Simulation summary

Calculations on Ba3Tl2O5Se (space group P4/mmm) with SevenNet-0 (machine-learned potential) yield a single-crystal elastic constant C11 of 74.60 GPa, a single-crystal elastic constant C12 of 85.79 GPa, a single-crystal elastic constant C13 of 29.77 GPa, a single-crystal elastic constant C33 of 49.55 GPa and a single-crystal elastic constant C44 of 6.69 GPa.
Calculations on the zirconium carbide Zr2C (space group R-3m) with PET-OMAD-S (machine-learned potential) yield a single-crystal elastic constant C11 of 217.8 GPa, a single-crystal elastic constant C12 of 55.95 GPa, a single-crystal elastic constant C13 of 58.13 GPa, a single-crystal elastic constant C33 of 171.9 GPa and a single-crystal elastic constant C44 of 0.63 GPa.
Calculations on the calcium mercury bromide CaHgBr2 (space group R-3m) with PET-OMAD-S (machine-learned potential) yield a single-crystal elastic constant C11 of 20.31 GPa, a single-crystal elastic constant C12 of 4.43 GPa, a single-crystal elastic constant C13 of 1.10 GPa, a single-crystal elastic constant C33 of 9.94 GPa and a single-crystal elastic constant C44 of -0.09 GPa.
Calculations on ScPt3Al2 intermetallic (space group P4/mmm) with DFT (PBEsol) (remark: doubtful: the cell is unstable against strain in DFT) yield a single-crystal elastic constant C11 of 161.5 GPa, a single-crystal elastic constant C12 of 217.4 GPa, a single-crystal elastic constant C13 of 144.2 GPa, a single-crystal elastic constant C33 of 300.0 GPa and a single-crystal elastic constant C44 of 79.73 GPa.
With DFT (PBEsol), we obtain for the sodium cobalt oxide Na2CoO2 (space group R-3m) a single-crystal elastic constant C11 of 68.49 GPa, a single-crystal elastic constant C12 of 76.84 GPa, a single-crystal elastic constant C13 of 5.27 GPa, a single-crystal elastic constant C33 of 48.28 GPa, a single-crystal elastic constant C44 of 1.08 GPa and a largest atomic spin magnetic moment of 2.751 μ_B.
With PET-OMat-S (machine-learned potential), we obtain for Ir2CuTa (space group Fm-3m) a single-crystal elastic constant C11 of 243.4 GPa, a single-crystal elastic constant C12 of 255.7 GPa and a single-crystal elastic constant C44 of 144.7 GPa.
Calculations on Ba2Au intermetallic (space group P-3m1) with PET-OMAD-S (machine-learned potential) yield a single-crystal elastic constant C11 of 25.20 GPa, a single-crystal elastic constant C12 of 3.99 GPa, a single-crystal elastic constant C13 of 29.19 GPa, a single-crystal elastic constant C33 of 39.54 GPa and a single-crystal elastic constant C44 of 22.32 GPa.
Calculations on Zr4W intermetallic (space group I4/m) with EAM (force field) yield a single-crystal elastic constant C11 of 164.2 GPa, a single-crystal elastic constant C12 of 52.67 GPa, a single-crystal elastic constant C13 of 112.2 GPa, a single-crystal elastic constant C33 of 178.4 GPa and a single-crystal elastic constant C44 of 75.76 GPa.